{"compound": "Ta-Ru-Ni-Al compound TaRu3Ni3Al5", "space_group": "P4mm, #99", "method": "BEEF-vdW", "density of states within about 0.4 eV of the Fermi level [states/eV per atom]": 0.527}
{"compound": "La-Pd-Ag compound La4Pd3Ag", "space_group": "Pmm2, #25", "system": "Co_Pd (site 1 of 3), 1 of 12 replaced", "method": "HSE06", "density of states within about 0.4 eV of the Fermi level [states/eV per atom]": 0.678}
{"compound": "Nb2Cr3Fe", "space_group": "R-3m", "system": "Ti substituting for Nb, 1 in 8", "method": "r2SCAN", "density of states within about 0.4 eV of the Fermi level [states/eV per atom]": 0.821, "spin polarisation near the Fermi level [%]": 26.73, "net spin moment of the cell [μB]": 12.93, "largest spin moment on one atom [μB]": 2.500}
{"compound": "A15 Cr3Rh", "system": "Au_Rh, 1 of 8 replaced", "method": "r2SCAN", "density of states within about 0.4 eV of the Fermi level [states/eV per atom]": 1.322}
{"compound": "Cu2 In2 Ni1 Pd1 Zr2", "space_group": "P-4m2, #115", "system": "Co_Cu (site 2 of 2), 1 of 8 replaced", "method": "r2SCAN", "density of states within about 0.4 eV of the Fermi level [states/eV per atom]": 0.407, "spin polarisation near the Fermi level [%]": 1.85, "net spin moment of the cell [μB]": 1.827, "largest spin moment on one atom [μB]": 1.739}
{"compound": "Hf-Cr-Mn compound Hf3Cr2Mn7", "space_group": "C2/m, #12", "system": "Mn_Hf^0 (20-fold site), 36-site supercell", "method": "r2SCAN", "remark": "doubtful", "density of states within about 0.4 eV of the Fermi level [states/eV per atom]": 0.767, "spin polarisation near the Fermi level [%]": -21.61}
{"compound": "Al2 Ga1 Hf3 Pd1 Rh2", "space_group": "Cm, #8", "method": "TM", "density of states within about 0.4 eV of the Fermi level [states/eV per atom]": 0.470}
{"compound": "Ni-Zn-In compound Ni5Zn4In", "space_group": "P4/mmm, #123", "system": "V_Ni^0 (site 3 of 3), 40-site supercell", "method": "PBEsol", "density of states within about 0.4 eV of the Fermi level [states/eV per atom]": 0.485}
{"compound": "Sc-Rh-Zn-Ga compound Sc4RhZnGa2", "space_group": "R-3m, #166", "system": "V_Zn^0, 32-site supercell", "method": "r2SCAN", "density of states within about 0.4 eV of the Fermi level [states/eV per atom]": 0.544}
{"compound": "La-Pt compound La3Pt2", "space_group": "R-3, #148", "system": "V_La^0 (10-fold site), 30-site supercell", "method": "r2SCAN", "remark": "doubtful: a label or description may not fit the structure that was computed", "density of states within about 0.4 eV of the Fermi level [states/eV per atom]": 0.858}
{"compound": "TiCu3Zn4", "space_group": "P4/mmm", "system": "Ag substituting for Cu (site 2 of 3), 1 in 12", "method": "r2SCAN", "density of states within about 0.4 eV of the Fermi level [states/eV per atom]": 0.477}
{"compound": "Sc2CoAl4Ge2 (scandium cobalt aluminum germanide)", "space_group": "I4/mmm, #139", "system": "Cu_Ge, 1 of 8 replaced", "method": "PBEsol", "density of states within about 0.4 eV of the Fermi level [states/eV per atom]": 0.374}